Calculated properties

When β-CuCl(10-10) surface (16.6 Å film) is calculated with PBEsol (remark: doubtful: it includes the strain energy of another functional's geometry), the surface formation energy is -0.08 J m-2.

We ran PBE on C substituting for N (site 5 of 8) in monoclinic Si3Ge3N8 in #6 (6.25% C) and found that its cell spin magnetic moment is 0.999 Bohr magnetons and its largest local spin magnetic moment μ_spin is 0.356 Bohr magnetons.

We ran PBEsol on ZrSn3O8 in R-3 (remark: doubtful: the cell and its end members may not have kept one structure) and found that its mixing enthalpy with respect to Pa-3 SnO2 and Pa-3 ZrO2 is 29.14 meV atom⁻¹.

When the (110) surface of TiVSi4 in F222 (4.0 Å film) is calculated with PBEsol, the vacuum work function is 4.03 eV.

We ran r2SCAN+D3(BJ) on Al5Ga3Te3Se3S2 in Pm and found that its directionally averaged hole effective mass (harmonic mean) is 0.316 m_e and its mixing enthalpy with respect to Pm Ga8Te3Se3S2 and Pm Al8Te3Se3S2 is -21.75 meV atom⁻¹.

When As substituting for Ge (site 2 of 5) in monoclinic Sn2Si3Ge5 in #8 (1 in 15) is calculated with LDA (remark: doubtful: it includes the strain energy of another functional's geometry), the substitution energy E_sub is 0.45 eV.

We ran GW (G0W0@PBE) on Li7Ag2N3 in R-3m and found that its calculated electronic band gap is 0.88 eV.

When CdHgTe2 in Pmc21 is calculated with r2SCAN, the atomic volume is 35.4 Å³/atom.

We ran PET-OMAD-S (machine-learned potential) on tetragonal Pb2Sn2SeS3 in #139 and found that its G_VRH is 24.71 GPa, its VRH Young's modulus is 64.24 GPa and its largest normal-mode wavenumber at the simulation cell's Brillouin-zone center is 203.9 cm⁻¹.

When the (110) surface of ZnTe in F-43m (10.9 Å film) is calculated with PBE, the surface formation energy is 0.25 J m-2. Experimentally, the (110) surface of ZnTe (F-43m) has a surface energy of 0.56 J/m² ((110) face, fracture energy, fracture experiments).

When an ultrathin sheet of hexagonal Ga2TeSe in #186 (3 layers) is calculated with SCAN (remark: doubtful), the effective mass of electrons is 0.16 m_e.

When an ultrathin sheet of 1T-PtSe2 (3 layers) is calculated with LDA (remark: doubtful: it includes the strain energy of another functional's geometry), the cleaving energy is 0.46 J m-2.

When a sheet of MoSe2 is calculated with r2SCAN, the VBM depth below vacuum is 5.57 eV.

When orthorhombic hafnium titanium vanadium nitride HfTiVN3(010) surface in #44 (8.7 Å film) is calculated with r2SCAN (remark: doubtful), the largest local spin magnetic moment μ_spin is 1.840 Bohr magnetons.

We ran PBEsol on InAlO3 in R3m and found that its calculated minimum vertical band gap is 2.413 eV.

We ran r2SCAN on cubic C(111) surface in #227 (4.1 Å film, hydrogen-capped) and found that its electron affinity is 0.65 eV.